First-principles data

When an In atom (neighbours O at 2.10, 2.11, 2.15, 2.17 and 2.29 Å; nearest metal Zn at 3.02 Å; 2.97 Å from the defect) at interstitial H (charge +1; as a hydroxyl; nearest metals Ga at 2.5 Å, In at 2.8 Å, In at 2.9 Å, In at 3.0 Å and In at 3.0 Å) in a-InGaZnO4 (low density, 4.75 g/cc) is calculated with r2SCAN ΔSCF (remark: not checked against measurements; a learned potential made the glass; includes a lasting rearrangement of the glass; without the cell's charged background, about 0.2 eV higher per unit of positive charge), the core-level In 3d binding-energy shift (relative to its element's mean in the defect-free film) is 0.51 eV.
We ran r2SCAN with half a core hole on an O atom (neighbours Zn at 1.97 Å (which has 4 O), In at 2.14 Å (6 O), In at 2.31 Å (6 O), In at 2.51 Å (6 O)) in amorphous In-Ga-Zn oxide (In:Ga:Zn = 3:1:1) (defect-free, quenched sample 1, 1 eV broadening, energy scale calibrated to ZnO's measured peak) (remark: such values missed their lab check; a learned potential made the glass) and found that its onset of the O K-edge absorption (where the cross-section reaches 0.25 Mb) is 530.82 eV, its centroid of the O K-edge absorption (over 528 to 548 eV) is 538.19 eV, its peak energy of the O K-edge absorption (1st of 3 peaks) is 533.5 eV, its peak energy of the O K-edge absorption (2nd of 3 peaks) is 538.9 eV and its peak energy of the O K-edge absorption (3rd of 3 peaks) is 544.6 eV.